RPA@PBEsol gives VNi2Ge (space group I4/mmm) (remark: doubtful: it includes the strain energy of another functional's geometry) a formation energy of -0.25 eV/atom.
SG4 gives ZrIr8 (space group I4/mmm) a formation energy of -0.22 eV/atom.